First-principles data

With r²SCAN with spin–orbit coupling, we obtain for conduction electrons in orthorhombic MgSeO3 (Pnma) a Seebeck coefficient S at T = 900 K and doping concentration 1e+18 cm⁻³ of -752 μV/K, a Seebeck coefficient S at T = 900 K and doping concentration 1e+19 cm⁻³ of -554 μV/K, a Seebeck coefficient S at T = 900 K and doping concentration 1e+20 cm⁻³ of -356 μV/K and a Seebeck coefficient S at T = 900 K and doping concentration 1e+21 cm⁻³ of -165 μV/K. With r²SCAN with spin–orbit coupling, we obtain for valence-band holes in monoclinic GeAsP (P21) (remark: The undoped crystal's own electrons and holes change the coefficient by 10 μV/K or more up to 10¹⁸ per cm³ at 900 K, and the second set's often at heavier doping and lower temperature too. Those values hang on the gap, and on giving electrons and holes the same relaxation time. r2SCAN usually makes a gap too narrow. HSE06 gives these bands a gap of 1.42 eV) a Seebeck coefficient S at T = 900 K and doping concentration 1e+18 cm⁻³ of 670 μV/K, a Seebeck coefficient S at T = 900 K and doping concentration 1e+19 cm⁻³ of 510 μV/K, a Seebeck coefficient S at T = 900 K and doping concentration 1e+20 cm⁻³ of 315 μV/K and a Seebeck coefficient S at T = 900 K and doping concentration 1e+21 cm⁻³ of 140 μV/K. With HSE06 with spin–orbit coupling, we obtain for holes in Rb2PaF7 (C2/c) (remark: The holes are so heavy that they may hop rather than move in bands, which the calculation assumes) a Seebeck coefficient S at T = 900 K and doping concentration 1e+18 cm⁻³ of 813 μV/K, a Seebeck coefficient S at T = 900 K and doping concentration 1e+19 cm⁻³ of 615 μV/K, a Seebeck coefficient S at T = 900 K and doping concentration 1e+20 cm⁻³ of 416 μV/K and a Seebeck coefficient S at T = 900 K and doping concentration 1e+21 cm⁻³ of 216 μV/K. With HSE06 with spin–orbit coupling, we obtain for valence-band holes in tetragonal calcium silver fluoride (CaAg2F8) (I422) a Seebeck coefficient S at T = 900 K and doping concentration 1e+18 cm⁻³ of 829 μV/K, a Seebeck coefficient S at T = 900 K and doping concentration 1e+19 cm⁻³ of 630 μV/K, a Seebeck coefficient S at T = 900 K and doping concentration 1e+20 cm⁻³ of 433 μV/K and a Seebeck coefficient S at T = 900 K and doping concentration 1e+21 cm⁻³ of 240 μV/K. With r²SCAN with spin–orbit coupling, we obtain for valence-band holes in tetragonal magnesium indium tin arsenide (MgIn2SnAs4) (I-42m) (remark: The undoped crystal's own electrons and holes change the coefficient by 10 μV/K or more up to 10¹⁸ per cm³ at 600 K and up to 10¹⁹ at 900 K, and the second set's often at heavier doping and lower temperature too. Those values hang on the gap, and on giving electrons and holes the same relaxation time. r2SCAN usually makes a gap too narrow. HSE06 gives these bands a gap of 0.85 eV) a Seebeck coefficient S at T = 900 K and doping concentration 1e+18 cm⁻³ of 95 μV/K, a Seebeck coefficient S at T = 900 K and doping concentration 1e+19 cm⁻³ of 445 μV/K, a Seebeck coefficient S at T = 900 K and doping concentration 1e+20 cm⁻³ of 271 μV/K and a Seebeck coefficient S at T = 900 K and doping concentration 1e+21 cm⁻³ of 120 μV/K. Calculations on valence-band holes in orthorhombic Ba2GeS4 (Pnma) with HSE06 with spin–orbit coupling yield a Seebeck coefficient S at T = 900 K and doping concentration 1e+18 cm⁻³ of 735 μV/K, a Seebeck coefficient S at T = 900 K and doping concentration 1e+19 cm⁻³ of 537 μV/K, a Seebeck coefficient S at T = 900 K and doping concentration 1e+20 cm⁻³ of 342 μV/K and a Seebeck coefficient S at T = 900 K and doping concentration 1e+21 cm⁻³ of 162 μV/K. Calculations on valence-band holes in orthorhombic NiSiTe (Pca21) with r²SCAN with spin–orbit coupling (remark: The undoped crystal's own electrons and holes change the coefficient by 10 μV/K or more up to 10²¹ per cm³ at 300 K, up to 10²¹ at 600 K and up to 10²¹ at 900 K, and the second set's often at heavier doping and lower temperature too. Those values hang on the overlap, and on giving electrons and holes the same relaxation time. r2SCAN can close a real gap. HSE06 gives these bands no gap) yield a Seebeck coefficient S at T = 900 K and doping concentration 1e+18 cm⁻³ of 65 μV/K, a Seebeck coefficient S at T = 900 K and doping concentration 1e+19 cm⁻³ of 66 μV/K, a Seebeck coefficient S at T = 900 K and doping concentration 1e+20 cm⁻³ of 71 μV/K and a Seebeck coefficient S at T = 900 K and doping concentration 1e+21 cm⁻³ of 83 μV/K. Calculations on electrons in YN (P63/mmc) with r²SCAN with spin–orbit coupling yield a Seebeck coefficient S at T = 900 K and doping concentration 1e+18 cm⁻³ of -581 μV/K, a Seebeck coefficient S at T = 900 K and doping concentration 1e+19 cm⁻³ of -389 μV/K, a Seebeck coefficient S at T = 900 K and doping concentration 1e+20 cm⁻³ of -201 μV/K and a Seebeck coefficient S at T = 900 K and doping concentration 1e+21 cm⁻³ of -66 μV/K.